Sr4Sc2TaNbO12 (space group I4/mmm) was studied in GGA-PBE (remark: doubtful: it includes the strain energy of another functional's geometry), where its alloy formation enthalpy from the P4/mmm parent compounds Sr2ScTaO6 and Sr2ScNbO6 equals -0.006 meV per atom.